Simulation summary

- RuIr [P-3m1], -2% biaxial strain in the (0001) plane: DFT-PBEsol mean Fermi velocity 5.341 10⁵ m/s, energy relative to the unstrained cell 26.84 meV/atom, mean in-plane stress, positive in tension -16.30 GPa
- hexagonal TlSb2 [P6/mmm, no. 191]: DFT-r2SCAN (remark: doubtful) mean Fermi velocity 10.26 10⁵ m/s
- tetragonal TiNi2Pt [P4/mmm, no. 123]: DFT-PBEsol mean Fermi velocity 2.391 10⁵ m/s
- L10 AuCu [P4/mmm], -0.8% uniaxial strain along [110]: WC (remark: doubtful) mean Fermi velocity 9.298 10⁵ m/s
- PtVGeSi [P4mm]: TM (remark: doubtful) mean Fermi velocity 3.347 10⁵ m/s
- tetragonal AgCu [P4/mmm, no. 123], +2% uniaxial strain along [100], other dimensions held: DFT-r2SCAN (remark: doubtful) mean Fermi velocity 12.36 10⁵ m/s
- bcc metallic rhodium: r2SCAN-L mean Fermi velocity 3.741 10⁵ m/s, spin polarisation near the Fermi level -38.22 %
- tetragonal TiMoRu2 [P4/mmm, no. 123], +1.6% biaxial strain in the (100) plane: DFT-PBEsol mean Fermi velocity 4.312 10⁵ m/s, energy relative to the unstrained cell 10.03 meV/atom, mean in-plane stress, positive in tension 7.258 GPa